{"formula": "bare Ru(0001) slab", "case": "HfCl4 adsorbed on a full inhibitor layer of thiophene (bound by thiophene → C4H4S*; 2.5 per nm²), less one molecule per cell,, 1.57 nm² supercell", "xc": "r2SCAN+rVV10", "shortest distance from the molecule's Cl to the surface's Ru [Å]": 2.49, "shortest distance from the molecule's Hf to the surface's Ru [Å]": 2.90, "shortest distance from the molecule's Hf to an inhibitor's S [Å]": 2.64, "height of the precursor's Hf above the undisturbed layer's top heavy atom [Å]": 0.4, "net Bader charge of the adsorbed molecule [e]": -0.25}
{"formula": "native-oxide model for ruthenium consisting of a disordered RuO2 layer on Ru(0001) with 3.8 OH per square nanometre", "case": "HfCl4 adsorbed on a full inhibitor layer of acetylacetone (enol) (bound by Hacac + OH* → C5H7O2* + H2O; 2.5 per nm²), 1.57 nm² supercell", "xc": "r2SCAN+rVV10", "remark": "one patch of a glass that a learned potential made", "shortest distance from the molecule's Cl to the surface's Ru [Å]": 2.40, "shortest distance from the molecule's Hf to the surface's O [Å]": 2.11, "height of the precursor's Hf above the undisturbed layer's top heavy atom [Å]": -2.9, "net Bader charge of the adsorbed molecule [e]": 0.09}